Calculated properties

r2SCAN+rVV10 gives Sc3NiC4 (No. 71) a spin polarisation of the current, negative for the minority spin of 0.0 %, a root-mean-square Fermi velocity of 3.74 10⁵ m/s, a lowest plasma frequency of any direction of 1.62 eV, a resistivity times mean free path of 27.8 10⁻¹⁶ Ω m², a resistivity times mean free path, along the best axis of 18.7 10⁻¹⁶ Ω m² and a resistivity times mean free path, along the worst axis of 60.2 10⁻¹⁶ Ω m².
r2SCAN+rVV10 predicts that Cd3In (No. 221) has a spin polarisation of the current, negative for the minority spin of 0.0 %, a root-mean-square Fermi velocity of 15.83 10⁵ m/s, a lowest plasma frequency of any direction of 9.67 eV, a resistivity times mean free path of 8.5 10⁻¹⁶ Ω m², a resistivity times mean free path, along the best axis of 8.5 10⁻¹⁶ Ω m² and a resistivity times mean free path, along the worst axis of 8.5 10⁻¹⁶ Ω m².
DFT-r2SCAN gives NbNi3 (No. 59) a spin polarisation of the current, negative for the minority spin of 0.0 %, a lowest plasma frequency of any direction of 2.72 eV, a highest plasma frequency of any direction of 3.84 eV, a resistivity times mean free path of 13.6 10⁻¹⁶ Ω m², a resistivity times mean free path, along the best axis of 10.5 10⁻¹⁶ Ω m² and a resistivity times mean free path, along the worst axis of 22.7 10⁻¹⁶ Ω m².
DFT-r2SCAN gives Ba3SnN (No. 194) a spin polarisation of the current, negative for the minority spin of -59 %, a lowest plasma frequency of any direction of 1.76 eV, a highest plasma frequency of any direction of 2.20 eV, a resistivity times mean free path of 36.5 10⁻¹⁶ Ω m², a resistivity times mean free path, along the best axis of 32.3 10⁻¹⁶ Ω m² and a resistivity times mean free path, along the worst axis of 49.1 10⁻¹⁶ Ω m².
DFT-PBEsol predicts that Y3Tc2Ge3 (No. 63) has a spin polarisation of the current, negative for the minority spin of 0.0 %.
DFT-PBEsol gives CaY3ScSi3 (No. 162) a spin polarisation of the current, negative for the minority spin of 0.0 %.
DFT-r2SCAN predicts that SnNbS2 (No. 194) has a spin polarisation of the current, negative for the minority spin of 0.0 %, a lowest plasma frequency of any direction of 2.23 eV, a highest plasma frequency of any direction of 4.92 eV, a resistivity times mean free path of 25.4 10⁻¹⁶ Ω m², a resistivity times mean free path, along the best axis of 19.1 10⁻¹⁶ Ω m² and a resistivity times mean free path, along the worst axis of 73.4 10⁻¹⁶ Ω m².
r2SCAN+rVV10 predicts that L10 PdZn (P4/mmm) has a spin polarisation of the current, negative for the minority spin of 0.0 %, a root-mean-square Fermi velocity of 12.06 10⁵ m/s, a lowest plasma frequency of any direction of 6.42 eV, a resistivity times mean free path of 10.9 10⁻¹⁶ Ω m², a resistivity times mean free path, along the best axis of 7.2 10⁻¹⁶ Ω m² and a resistivity times mean free path, along the worst axis of 14.5 10⁻¹⁶ Ω m².